LaNi2Zn3(10-10) surface (P6/mmm, hexagonal), sites: 1; RPA, on RPBE's structures; ΔE_N* (RPA) -0.67 eV